Q: What does r²SCAN+rVV10 with HSE06 band edges give for cubic K₂Te(110)/cubic ZnSe(110)?
A: The Ev(K₂Te) - Ev(ZnSe) is -0.532 eV and the Ec(K₂Te) - Ec(ZnSe) is -0.0919 eV.

Task: estimate the r²SCAN+rVV10 result for cubic ZnSe(110) covered by cubic Cr(110) (remark: this method failed a lab check: work of separation).
Answer: ideal work of separation 2.07 J/m2

Q: What does r²SCAN+rVV10 give for rhombohedral Ba₃P₂O₈(0001) covered by hexagonal WSe₂(0001)?
A: The ideal work of separation is 0.329 J/m2, the shortest distance across the interface is 3.61 angstrom and the interfacial dipole is 0.431 eV.

Task: estimate the HSE06 with spin–orbit coupling result for the In₀.₂₅Ga₀.₇₅As₀.₆₈₇₅Sb₀.₃₁₂₅/AlAsSb (Sb content 56.25%) interface grown on InP(001).
Answer: Ec(AlAs₀.₄₃₇₅Sb₀.₅₆₂₅) - Ec(In₀.₂₅Ga₀.₇₅As₀.₆₈₇₅Sb₀.₃₁₂₅) 0.629 eV, Ev(In₀.₂₅Ga₀.₇₅As₀.₆₈₇₅Sb₀.₃₁₂₅) - Ev(AlAs₀.₄₃₇₅Sb₀.₅₆₂₅) 0.301 eV, computed energy gap of In₀.₂₅Ga₀.₇₅As₀.₆₈₇₅Sb₀.₃₁₂₅ 0.550 eV and computed energy gap of AlAs₀.₄₃₇₅Sb₀.₅₆₂₅ 1.48 eV

Q: What does r²SCAN+rVV10 with HSE06 band edges give for a cubic CoAl(110)/cubic ScF₃(110) Schottky contact (remark: this method failed a lab check: a barrier's change between two metals on one substrate)?
A: The n-type SBH is 2.49 eV and the p-type SBH is 6.31 eV.

Q: What does r²SCAN+rVV10 with HSE06 band edges give for orthorhombic MoO₃(100)/cubic GaAs(110)?
A: The Ev(MoO₃) - Ev(GaAs) is -3.15 eV and the Ec(MoO₃) - Ec(GaAs) is -1.26 eV.

Task: estimate the r²SCAN+rVV10 result for trigonal SiO₂(10-10) covered by hexagonal LaZn₅(0001).
Answer: shortest distance across the interface 2.06 angstrom

Q: What does r²SCAN+rVV10 give for rhombohedral Y₆WO₁₂(10-11) covered by rhombohedral CaCO₃(21-34), fit 2?
A: The ideal work of separation is 1.81 J/m2, the shortest distance across the interface is 2.19 angstrom and the interfacial dipole is 0.397 eV.

Q: What does r²SCAN+rVV10 with HSE06 band edges give for 1L-Mo₀.₂₅W₀.₇₅S₂/1L-PtSSe?
A: The Ec(Mo₀.₂₅W₀.₇₅S₂) - Ec(PtSSe) is 0.0166 eV.

Task: estimate the r²SCAN+rVV10 with HSE06 band edges result for Fe(110) in contact with Y₂SiO₅(−111).
Answer: n-type SBH 2.72 eV

Q: What does r²SCAN+rVV10 with HSE06 band edges give for a tetragonal Gd₂BiO₂(001)/cubic ZnS(100) Schottky contact (remark: this method failed a lab check: a barrier's change between two metals on one substrate; 4f levels left out)?
A: The n-type SBH is 1.17 eV and the p-type SBH is 2.23 eV.

Task: estimate the r²SCAN+rVV10 result for 1L-SiH/1L-InSe.
Answer: Eb 7.88 meV/Å², interlayer separation 2.74 angstrom and interfacial dipole -0.00498 eV